Formula  Case  Method  Distance between Ru and its 6 nearest O neighbours [angstrom]  Ru–O bond-stretching force constant (6 nearest O neighbours) [eV/Å²]
bixbyite indium oxide  ruthenium incorporated on the indium sublattice (Ru$_\text{In}$), S$_6$-symmetric In site, charge +2, 3 unpaired electrons  HSE06 hybrid DFT  1.97  6.6